According to GAM, a (010) thin film of ScZrZn3 (roughly 13 angstroms thick, using the ordered phase's crystallographic axes) has a vacuum work function of 2.9 eV.
At the DFT (PBEsol) level, the Co2PdNi5(11-20) surface [R3m, no. 160] (film thickness 5.0 Å) shows a mean nearest-neighbour distance of 2.372 Å, a height difference between the highest and lowest nuclei in the film of 4.248 Å and a shortest nearest-neighbor distance of 2.320 Å.
According to HSE06 hybrid DFT, Pd incorporated on the Cu sublattice (Pd_Cu) in AgCu2PS4 [Pmn21, no. 31] (Pd doping level: 25%) (remark: doubtful) has a calculated widest band gap in the vicinity of the Fermi level of 1.159 eV.
At the TASK level, Cd incorporated on the In sublattice (Cd_In) (site 1 of 2) in InBP2 [P3m1, no. 156] (substitution level 1/8) shows a density of states within about 0.4 eV of the Fermi energy of 0.098 states/eV per atom.
According to HSE12s, Ti3Ta4NbC4 [P3m1, no. 156] has a density of states within about 0.4 eV of the Fermi energy of 0.461 states/eV per atom.
At the PET-OMat-S (machine-learned potential) level, Pd incorporated on the Ni sublattice (Pd_Ni) in PtNiCu2 [I4/mmm, no. 139] (substitution level 1/8) shows an energy of substitution of -0.1 eV.
According to r2SCAN meta-GGA, the (001) surface of Pd6CuAl2 [Fmmm] (18.2 Å film) has a density of states within about 0.2 eV of the Fermi energy of 0.282 states/eV per atom.
At the r2SCAN meta-GGA level, N incorporated on the C sublattice (N_C) (site 6 of 6) in Ti2Mo2AlC3 [P3m1, no. 156] (N doping level: 16.7%) shows a density of states within about 0.4 eV of the Fermi energy of 0.445 states/eV per atom.
At the PET-OMat-S (machine-learned potential) level, Ni7Ge [P-6m2, no. 187] shows a compression modulus of 190 GPa.
At the DFT (PBEsol) level, Ga incorporated on the Si sublattice (Ga_Si) in GdRu2Si2 [I4/mmm, no. 139] (Ga doping level: 25%) shows a lattice parameter a of 4.183 Å, a unit-cell edge length c of 9.563 Å, a mean dopant–neighbour distance over the 5 closest atoms of 2.470 Å and a relative change in volume per atom of 1.887 %.
According to HSE06 hybrid DFT, the NbMo(100) surface [P4/nmm, no. 129] (film thickness 9.0 Å) (remark: doubtful) has a density of states within about 0.2 eV of the Fermi energy of 0.717 states/eV per atom.
According to GW (G0W0 from r²SCAN), Ca2Hf3O8 [C2/m] has a calculated smallest valence-to-conduction band gap at the same k-point of 6.594 eV.
According to DFT (PBEsol), TiNb2Mo3 [P4/mmm, no. 123] (remark: without LO-TO splitting) has a highest Γ-point phonon frequency of 275 cm^-1.
At the PET-OMat-S (machine-learned potential) level, the (110) surface of YScAgCu [P4mm] (9.5 Å film) shows a surface energy σ of 0.9 J m-2.
According to r²SCAN+D3(BJ), a sheet of NbMoS2Se2 [C2/m] (1 layer) has a cleavage energy E_cl of 0.5 J m-2.
According to HSE06 hybrid DFT, the BaV2O6(010) surface [C2/m, no. 12] (film thickness 3.7 Å) has a CBM depth below vacuum of 3.7 eV.
At the PET-MAD-S 1.6 (machine-learned potential) level, Lu2TlF7 [Cmmm, no. 65] shows a Voigt–Reuss–Hill shear modulus of 27.58 GPa, a VRH Young's modulus of 72.72 GPa, a Poisson's ratio (Voigt–Reuss–Hill average) of 0.318, a longitudinal wave velocity of the polycrystalline aggregate of 3.839 km/s, an isotropic aggregate V_S of 1.982 km/s and a Debye temperature from elastic wave velocities of 260.8 K.
According to MACE-MPA-0+D3(BJ) (machine-learned potential), ordered Mg0.25Cd0.75Te [P-43m, no. 215] has a Voigt–Reuss–Hill shear modulus of 10.81 GPa, a VRH Young's modulus of 29.64 GPa, an elastic stiffness c11 of 45.62 GPa, an elastic stiffness c12 of 34.82 GPa, an elastic stiffness c44 of 17.14 GPa and a Poisson's ratio (Voigt–Reuss–Hill average) of 0.371.
According to MS1, Sn incorporated on the Tl sublattice (Sn_Tl) in Li3Tl [Fm-3m, no. 225] (substitution level 1/8) has a density of states within about 0.4 eV of the Fermi energy of 0.372 states/eV per atom.
At the DFT (PBEsol) level, the ZnHfN2(110) surface [I-42d, no. 122] (film thickness 5.0 Å) shows a surface energy σ of 1.7 J m-2.
At the SOGGA level, a neutral Rh-on-In antisite (Rh_In) in Nb2Rh2InSb [I-42d, no. 122] (calculated in a cell of 24 atoms) shows a calculated HOMO-LUMO gap of 0.000 eV.
At the r²SCAN+SOC level, MoAl12 [Im-3] shows a density of states within about 0.4 eV of the Fermi energy of 0.315 states/eV per atom.
According to HSE06 hybrid DFT, the NbVSi(001) surface [Pnma, no. 62] (film thickness 11.8 Å) has a calculated electronic band gap of 0.0 eV.
At the HSEsol+SOC level, Pt2Ag [I41/amd, no. 141] shows a calculated electronic band gap of 0.0 eV.